DFT results

When a (11-20) slab of lithium cadmium phosphide Li4CdP2 [R-3m] (4.4 Å slab) is calculated with DFT (PBE), the average nearest-neighbor distance is 2.406 Å and the geometric slab thickness excluding atomic radii is 2.110 Å.
We ran DFT (PBE) on a (110) slab of B2 CoFe (12.1 Å slab) and found that its average nearest-neighbor distance is 2.429 Å, its geometric slab thickness excluding atomic radii is 10.10 Å and its shortest interatomic distance is 2.363 Å.